Calculated properties

Ta4CoSi (P4/mcc), (101) surface, 7.7 Å film by HSE06 → calculated bandgap energy 0.00 eV
(010) Hg1 Mg2 S3 surface (No. 43), 12.1 Å thick film by HSE06 → calculated bandgap energy 3.06 eV